Simulation summary

Formula & System & Functional & Remark & Result \\
\hline
α-cristobalite SiO$_{2}$(101) with a single-silanol surface concentration of 4.9 × 10¹⁴ cm⁻² & reaction Si-O-H* + Ti(OMe)4 → Si-O-Ti(OMe)3* + MeOH (next cycle's ligand exchange; following O-H* + SiCl4 → O-SiCl3* + HCl and then O-SiCl3* + H2O → O-SiCl2(OH)* + HCl and then O-SiCl2(OH)* + H2O → O-SiCl(OH)2* + HCl and then O-SiCl(OH)2* + H2O → O-Si(OH)3* + HCl; the grafted Si is bonded to one O of the surface), 1.63 nm² surface cell & r2SCAN+rVV10 & - & newly formed Ti–O bond distance in the final state 1.83 Å \\
hydroxylated monoclinic HfO$_{2}$(-111) surface with terminal and bridging OH densities of 2.3 and 2.3 nm⁻², respectively & reaction O-SiH2(NHtBu)* + H2O → O-SiH2(OH)* + tBuNH2 (co-reactant's ligand exchange; following O-H* + SiH2(NHtBu)2 → O-SiH2(NHtBu)* + tBuNH2; the grafted Si is bonded to two O of the surface), surface cell area 1.31 nm² & RPBE//r2SCAN+rVV10 & not checked against measurements & E$_{ads}$ of the unreacted molecule (negative = bound) -0.67 eV; energy of the separated products relative to the separated reactants, at the best site found -1.11 eV \\